r2SCAN+rVV10 run on fluorinated alpha-Al2O3(0001), 10.2 F/nm², ligand transfer F* + SiCl(CH3)3 → Cl* + SiF(CH3)3, which hands Cl to a top Al atom (originally bonded to 2 O and 2 F), cell area 1.37 nm² (remark: the starting site has a lower form) finished: Bader charge of the reacting Al atom at the transition state = 2.58 e, Bader charge of the reacting F atom at the transition state = -0.89 e, Bader charge of the reacting Si atom at the transition state = 2.88 e, Bader charge of the reacting Cl atom at the transition state = -0.77 e
r2SCAN+rVV10 run on RuAl(110) surface carrying 9.0 F atoms per nm² on its terrace, etch step *RuF4 + *F → RuF5(g) (the Ru is an adatom, and takes F from the terrace), cell area 1.00 nm² (remark: other bonds change too; r2SCAN+rVV10's magnetism here may be an artefact) finished: Bader charge of the reacting Al atom at the transition state = 2.10 e, Bader charge of the reacting F atom at the transition state = -0.84 e